rutile-phase GeO2 (space group P42/mnm) with 3.12% of the O atoms replaced by F (2.2×10²¹ cm⁻³), periodic charge-neutral doping, pristine r2SCAN lattice constants, SOC not included by DFT (r2SCAN) (remark: not checked against measurements) -> n/N_D 1
Zn2SnO4 (P4122) with Ge on 3.12% of the Zn sites (7.7×10²⁰ cm⁻³), periodic array of neutral dopants, site beside 6 O, at the undoped r2SCAN lattice, site symmetry 2, no spin-orbit coupling by LAK on r2SCAN geometries (remark: not checked against measurements; another form is close in energy, and other methods may prefer it) -> n/N_D 2
HfS2 (P-3m1) with Br on 1.04% of the S sites (3.1×10²⁰ cm⁻³), bulk layered crystal, periodic array of neutral dopants, at the undoped r2SCAN+rVV10 lattice, no spin-orbit coupling by LAK on r2SCAN+rVV10 geometries (remark: not checked against measurements) -> n/N_D 1
ZnO (P63mc) with Nb on 1.39% of the Zn sites (5.9×10²⁰ cm⁻³), periodic array of neutral dopants, at the undoped r2SCAN lattice, site symmetry m, no spin-orbit coupling by TASK on r2SCAN geometries (remark: not checked against measurements; another form is close in energy, and other methods may prefer it; one dopant per cell can't show mixed charge states) -> n/N_D 2
diamond (Fd-3m) with As on 0.781% of the C sites (1.4×10²¹ cm⁻³), periodic array of neutral dopants, at the undoped r2SCAN lattice, no spin-orbit coupling by TASK on r2SCAN geometries (remark: not checked against measurements) -> n/N_D 1
zirconium-doped Ga2O3 in the α (R-3c) phase (Zr on 3.12% of Ga sites, 1.3×10²¹ Zr atoms per cm³), periodic charge-neutral doping, pristine r2SCAN lattice constants, SOC not included by LAK on r2SCAN geometries (remark: not checked against measurements) -> n/N_D 1
AlP (F-43m) with S on 3.12% of the P sites (7.6×10²⁰ cm⁻³), periodic array of neutral dopants, at the undoped r2SCAN lattice, no spin-orbit coupling by DFT (r2SCAN) (remark: not checked against measurements) -> n/N_D 1
anatase TiO2 (I41/amd) doped with Sb on 1.56% of the Ti sites (4.6×10²⁰ cm⁻³), periodic charge-neutral doping, pristine r2SCAN lattice constants, SOC not included by TASK on r2SCAN geometries (remark: not checked against measurements) -> n/N_D 1